formula & system & functional & remark & result \\
\hline
aqueous cleavage of the Si-H bond of SiH-H on an edge of a ten-atom cage cut from silicon and capped with H, as on a (100) face (a cluster model of silicon) by HF2⁻ & associative pathway, 3 additional explicit waters, etchant concentration 1 mol/L & PBE0-D3(BJ)/SMD//B3LYP-D4 & this method missed its lab check; the change with temperature is unreliable; a structure keeps a stray imaginary mode; the vibrations don't confirm a saddle; B3LYP-D4 and ωB97M-V disagree, so the saddle may be misplaced & log₁₀(k$_{TST}$/s⁻¹) per bond (80 °C, [etchant] = 1 M) -5.0 \\
gas-phase reaction POCl3 + HF → POFCl2 + HCl & - & ωB97M(2)//PBE0-D3(BJ) & not checked against measurements; the barrier from the reactants' complex may be much higher & one-step activation enthalpy at 298 K relative to the separated reactants 202.8 kJ/mol \\